gas-phase reaction LaCp2(SH) → LaCp2 + SH by a collision-limit estimate on CCSD(T)//PBE0-D3(BJ) (remark: not checked against measurements; a large T1 diagnostic) -> maximum possible log10 k∞ at 200 °C, k∞ in s⁻¹ -26.5, maximum possible log10 k∞ at 300 °C, k∞ in s⁻¹ -18.7, maximum possible log10 k∞ at 400 °C, k∞ in s⁻¹ -13.3
hydroxylated monoclinic HfO2(-111), with 2.3 terminal OH and 2.3 bridging OH per nm², C atom (in C16H40N4Ta; bonded to 2 H, N and C; one of 6 alike) of reacted Ta(NtBu)(NEt2)3 (turned into C16H40N4Ta (with H from the slab, on O)), coverage 0.57 per nm² by r2SCAN+rVV10 (remark: other products may be lower) -> minimum C–H bond length 1.09 Å, maximum C–H bond length 1.10 Å, d_C-N 1.47 Å, bond length d(C-C) 1.52 Å, vertical position with respect to the top non-H surface atom prior to adsorption 2.3 Å
initially bare TiN(100), then modified (added H: 16.8 per nm²), recoil ejection of NH3 from the surface, kick along the outward normal to the group NH3 as a whole, which has 1 N-Ti bond to the surface and whose N lies 0.49 Å below the highest atom, 0.71 nm² cell at 0 K by r2SCAN+rVV10 on r2SCAN geometries (remark: not checked against measurements) -> rigid separation energy of neutral NH3 from the surface (no atoms relaxed) 1.70 eV
α-PbO2-type TiO2 with 2 In for Ti and 1 Mo for Ti in 16 formula units, lowest arrangement found, stress-free, space group P1 by r2SCAN+rVV10 (remark: not checked against measurements; the α-PbO2-type cell's phonons weren't tested) -> smallest lattice constant 4.580 Å, intermediate lattice parameter 4.949 Å, largest of the lattice constants a, b and c 5.571 Å, cell volume per formula unit 31.57 Å³, maximum atomic displacement from ideal positions 0.27 Å
gas-phase reaction CuCl → Cu + Cl by a collision-limit estimate on CCSD(T)//PBE0-D3(BJ) (remark: not checked against measurements; the program warned about an electronic state) -> maximum possible log10 k∞ at 200 °C, k∞ in s⁻¹ -25.3, maximum possible log10 k∞ at 300 °C, k∞ in s⁻¹ -18.3, maximum possible log10 k∞ at 400 °C, k∞ in s⁻¹ -13.4
Ge(100)-(2×1) slab with one H per dimer atom, after 4.7 HCl molecules per nm² are adsorbed, simulation cell with a 1.28 nm² cross-section parallel to the surface by HSE06//r2SCAN+rVV10 (remark: a rebuilt layer, which a real surface needn't reach; r2SCAN+rVV10 missed its lab check on level shifts) -> modification-induced vacuum level shift, measured against the potential deep inside the slab 1.07 eV
breaking of the Ta-O bond in a cluster model of Ta2O5, TaO(OH)2-OTaO(OH)2, on reaction with H3PO4 in the aqueous phase, 4 additional explicit H₂O, etchant at 1 mol L⁻¹, path starting with binding of the new group at the metal center by ωB97M-V/C-PCM//B3LYP-D4 (remark: this method missed its lab check; includes the metal's uptake of water; the metal may hold too few waters; forms with a further bridge, which can be much lower, were left out) -> ΔG of INT3 vs. separated reactants (bond intact, new ligand other than H2O on the metal, 25 °C) -154.2 kJ mol⁻¹, fourth transition-state free energy with respect to infinitely separated reactants (tantalum–oxygen bond cleavage, 25 °C) -94.7 kJ mol⁻¹, Gibbs energy ΔG of the post-reactive complex relative to the reactants at infinite separation (25 °C) -137.7 kJ mol⁻¹
polar orthorhombic (Pca21) Hf0.5Zr0.5O2 with uncompensated vacancies on 1.56% of the O sites, clamped to the polar phase's (111) plane at 0% biaxial strain, in its own lowest orientation, one quasi-random Hf16Zr16O63 cell by DFT-LDA (remark: not checked against measurements) -> energy difference from the polar Pca2_1 film, E − E_film(Pca2_1) 0.0 meV per formula unit
bare monoclinic ZrO2(001), ordered monolayer of the carboxylic acid C5H10O2 (R-COOH → RCOO* + H*, R = butyl, H* on a surface anion) by BEEF-vdW on rev-vdW-DF2 geometries (remark: this kind of calculation missed its lab check; at one density or more, includes a rearrangement of the surface) -> most favorable packing density by energy per molecule (2.48 or 3.73) 2.48 molecules/nm²
Rh(111) (clean surface), Al atom (in C2H6Al; bonded to 2 C, and to 3 Rh of the surface) of the adsorbed product of the step AlMe3 → AlMe2* + Me*, surface coverage 1.01 nm⁻² by PBEsol ΔSCF on r2SCAN+rVV10 geometries (remark: its lab check passed, but had no case like this; its calibration, in a metal, may not carry over; the product may have lower forms) -> EB(Al 2p3/2) (EF = 0, calibrated to one experimental line) 72.54 eV
InGaZnO4 (space group R3m) doped with 1.4×10²¹ cm⁻³ Ge on 11.1% of the Zn sites, crystal with separate Ga and Zn layers, neutral dopants in a periodic supercell, undoped r2SCAN lattice parameters, Cs site symmetry, without SOC by HSE06 on r2SCAN geometries (remark: this method missed its lab check) -> Burstein–Moss shift of the undoped host at the same electron concentration in the rigid-band approximation 1.902 eV, m*e,opt of the undoped host in the RBA at matched carrier density 0.619 mₑ, rigid-band unscreened plasma energy of the pristine host at equal electron density 2.46 eV
gas-phase adduct of NiCl2 with N2H4 preceding oxidative addition to form Ni(NH2)2Cl2, spin triplet by ωB97M-V//ωB97X-D3(BJ) (remark: not checked against measurements) -> enthalpy change from the free reactants at 298 K -132.1 kJ mol⁻¹